Simulation summary

- SrAl4O7 [#15], Na_Sr, site fraction 1/4: DD-RSH-CAM calculated energy gap between occupied and unoccupied states 5.198 eV, cell spin magnetic moment 1 μB, maximum site-projected spin moment 0.754 μB